Task: estimate the HSE06 (relaxed in HSE06) result for fluorine incorporated in place of oxygen in an amorphous oxide of In, Ga and Zn in the atomic ratio 1:2:1 (O site originally coordinated by Ga (1.85 Å), Zn (1.94 Å) and In (2.27 Å)) (remark: a learned potential made the glass; not checked against measurements; one site in one model).
Answer: transition level below conduction band (+1/-1) -0.62 eV

Q: What does HSE06 give for Co adatom on free-standing monolayer h-BN (remark: the conduction band edge is a weakly bound state; such values missed their lab check)?
A: The transition level below conduction band (+1/0) is 3.74 eV and the transition level below conduction band (0/-1) is 0.75 eV.

Q: What does HISS give for O interstitial in amorphous In-Ga-Zn-O (In:Ga:Zn = 10:1:1) (peroxide site, distances for charge 0: r(In–O_a) = 2.09, 2.24 Å, r(Zn–O_b) = 2.06 Å, r(In–O_b) = 2.14 Å) (remark: a learned potential made the glass; not checked against measurements, and a related check on crystals missed; one site in one model)?
A: The transition level below conduction band (0/-2) is 1.20 eV and the transition level above valence band (0/-2) is 1.86 eV.

Task: estimate the HSE06 (relaxed in HSE06) result for O_i in amorphous Ga₂O₃ (at a site where it rests at charge 0 as a peroxide ion, with O bonded to Ga at 1.93 Å, Ga at 1.95 Å, and O bonded to Ga at 1.93 Å) (remark: a learned potential made the glass; not checked against measurements, and a related check on crystals missed; one site in one model).
Answer: transition level below conduction band (0/-1) 1.05 eV, transition level below conduction band (-1/-2) 1.47 eV, transition level above valence band (0/-2) 2.43 eV, transition level above valence band (0/-1) 2.64 eV and transition level above valence band (-1/-2) 2.22 eV

Q: What does HSE06 give for fluorine incorporated in place of oxygen in an amorphous oxide of In, Ga and Zn in the atomic ratio 1:3:6 (O site originally coordinated by four Zn atoms at 1.97, 1.97, 1.98 and 2.07 Å) (remark: a learned potential made the glass; not checked against measurements; one site in one model; the ion has left its site, so it's more like an interstitial near a neutral vacancy)?
A: The transition level below conduction band (+1/-1) is -0.39 eV.

Q: What does DD-PBE0 give for N on O's site in amorphous In-Ga oxide (In:Ga = 1:1) (at an O site originally bonded to Ga at 1.83 Å, In at 2.09 Å, In at 2.10 Å) (remark: a learned potential made the glass; not checked against measurements, and a related check on crystals missed; one site in one model; includes a lasting rearrangement of the glass)?
A: The transition level below conduction band (+1/-1) is 1.58 eV and the transition level above valence band (+1/-1) is 1.87 eV.

Q: What does HSE06 (relaxed in HSE06) give for N on O's site in amorphous In-Ga-Zn oxide (In:Ga:Zn = 5:1:3) (at an O site originally bonded to Ga at 1.88 Å, In at 2.16 Å, In at 2.18 Å, In at 2.23 Å) (remark: a learned potential made the glass; not checked against measurements, and a related check on crystals missed; the RPA puts such levels lower in energy; one site in one model)?
A: The transition level below conduction band (+1/-1) is 0.49 eV.

Task: estimate the HSE06 (relaxed in HSE06) result for low-density amorphous InGaZnO₄ (5.53 g/cm³) with one O atom replaced by N (at an O site originally bonded to Ga at 1.88 Å, Zn at 1.99 Å, Ga at 2.02 Å, In at 2.31 Å) (remark: a learned potential made the glass; not checked against measurements, and a related check on crystals missed; the RPA puts such levels lower in energy; one site in one model).
Answer: transition level below conduction band (+1/-1) 0.82 eV

Task: estimate the HSE06 result for F on O's site in amorphous In-Ga-Zn oxide (In:Ga:Zn = 2:1:2) (at an O site originally bonded to Zn at 1.93 Å, Zn at 1.93 Å, In at 2.16 Å, In at 2.22 Å) (remark: a learned potential made the glass; not checked against measurements; one site in one model; includes a lasting rearrangement of the glass).
Answer: transition level below conduction band (+1/-1) -0.90 eV

Q: What does r2SCAN give for a peroxide defect (q = +2) formed by hole self-trapping in amorphous In-Ga oxide with In:Ga = 2:1 (on atoms at most a few Å from an O site at the VB maximum, starting bond distances to Ga/In/In = 1.81/2.08/2.14 Å) (remark: a learned potential made the glass; not checked against measurements, and a related check on crystals missed; one site in one model)?
A: The transition level below conduction band (+2/0) is 0.97 eV and the transition level above valence band (+2/0) is 0.41 eV.

Task: estimate the DD-PBE0 result for O_i in a-Ga-Zn-O (Ga:Zn = 1:5) (site that at defect charge 0 hosts a peroxo group, with three O–Zn bonds of 2.03, 2.04 and 2.06 Å from one O and two of 1.93 and 2.10 Å from the other) (remark: a learned potential made the glass; not checked against measurements, and a related check on crystals missed; one site in one model).
Answer: transition level below conduction band (0/-2) 1.38 eV and transition level above valence band (0/-2) 2.27 eV

Task: estimate the DD-PBE0 result for a peroxide defect (q = +2) formed by hole self-trapping in amorphous In-Zn oxide with In:Zn = 1:1 (within a few angstroms of a valence-band-edge oxygen atom, originally with zinc neighbors at 1.95, 1.97 and 2.16 Å and one indium at 2.17 Å) (remark: a learned potential made the glass; not checked against measurements, and a related check on crystals missed; one site in one model).
Answer: transition level below conduction band (+2/0) 1.20 eV and transition level above valence band (+2/0) 1.33 eV

Q: What does HSE06 give for F on O's site in amorphous In-Ga oxide (In:Ga = 3:1) (at an O site originally bonded to Ga at 1.93 Å, In at 2.14 Å, In at 2.16 Å, In at 2.27 Å) (remark: a learned potential made the glass; not checked against measurements; one site in one model)?
A: The transition level below conduction band (+1/-1) is -1.21 eV.

Task: estimate the DD-PBE0 result for fluorine incorporated in place of oxygen in an amorphous oxide of In, Ga and Zn in the atomic ratio 3:2:1 (on a host O site, original nearest neighbours Ga (1.98 Å), Ga (2.11 Å), In (2.12 Å) and In (2.19 Å)) (remark: a learned potential made the glass; not checked against measurements; one site in one model).
Answer: transition level below conduction band (+1/-1) -0.63 eV

Q: What does DD-PBE0 give for oxygen vacancy in amorphous Ga–Zn–O (Ga:Zn = 2:1) (number of atoms: 168, sample index: 2) (remark: a learned potential made the glass; not checked against measurements)?
A: The transition level below conduction band (+2/0, between each charge's most stable site) is 0.80 eV.

Q: What does DD-PBE0 give for O_i in amorphous In₂O₃ (site that forms a peroxide in charge state 0, with O–In bond lengths of 2.13 and 2.32 Å for one O and 2.18, 2.20 and 2.47 Å for the other) (remark: a learned potential made the glass; not checked against measurements, and a related check on crystals missed; one site in one model)?
A: The transition level below conduction band (0/-2) is 1.24 eV and the transition level above valence band (0/-2) is 1.31 eV.